- InGa5N6 in R3, neutral Ga vacancy (site 2 of 3), 24-atom cell: HSE06@PBE calculated electronic gap between occupied and empty levels 0.855 eV, net spin magnetization integrated over the cell 2.999 μ_B, largest atomic spin magnetic moment 0.270 μ_B
- VNbO4 in I41md: DFT-r2SCAN mean atomic volume 11 Å^3/atom
- Al4As3P in P-43m, neutral H interstitial, 32-atom cell: DFT-r2SCAN maximum host-atom displacement Δr_max 0.498 Å
- MnMoN₂ in P6₃/mmc: DFT-HSE06 magnetization M 0.8 μ_B/atom
- TiNiSi in P-62m: DFT-r2SCAN formation energy per atom -0.7 eV atom⁻¹
- TiZr₃SSe₇ in P3m1, neutral Zr monovacancy (V_Zr) (site 2 of 3), 36-atom supercell: PBE+D3(BJ) mean outward relaxation of the nearest neighbours around the defect -0.095 Å, maximum host-atom displacement Δr_max 0.134 Å
- LiCuO(1 1 0) slab in I4/mmm, 18.1 Å thin film: RPBE (remark: doubtful: it includes the strain energy of another functional's geometry) surface energy 0.3 J m⁻²
- K₂GeAs₂ in C2/c: DFT (LDA) calculated width of the largest electronic gap close to EF 0.643 eV, calculated electronic gap between occupied and empty levels 0.643 eV
- VPBr in P3m1, nanosheet, 2-layer: PBE+D3(BJ) near-Fermi-level density of states (DOS, window half-width ≈ 0.2 eV) 0.795 states/eV per atom, degree of spin polarisation around EF 99.57 %, largest atomic spin magnetic moment 0.965 μ_B
- NiSnSb2 in R3m, In substituting for Ni, 1 in 7: DFT (LDA) mean dopant-site bond length (CN = 4) 2.988 Å, ΔV/V (per-atom volumes) -0.325 %
- ordered HfS₀.₅Se₁.₅ in Pm, nanosheet, 1L: rev-vdW-DF2 ionization energy 5.8 eV
- YTh₃ in Pm3̄m: DFT-r2SCAN ρ 10.08 g/cm^3, mean nearest-neighbor separation 3.576 Å, lattice parameter a 5.057 Å, avg. distance from Th to its 12 NNs 3.576 Å, avg. distance from Y to its 12 NNs 3.576 Å
- Li₉P₂N in R3̄m: DFT-PBEsol calculated E_gap 0.9 eV
- Sc3CdC in Pm-3m: vdW-DF-cx (remark: doubtful) near-Fermi-level density of states (DOS, window half-width ≈ 0.4 eV) 0.892 states/eV per atom
- bunsenite (NiO), (0 0 1) facet, 8.4 Å thin film: DFT-PBE (remark: not the ground state; doubtful) near-Fermi-level density of states (DOS, window half-width ≈ 0.2 eV) 0.550 states/eV per atom, degree of spin polarisation around EF -1.84 %, largest atomic spin magnetic moment 1.489 μ_B
- BaSrAlNbO₆ in I4/mmm: DFT-PBEsol mean atomic volume 12 Å^3/atom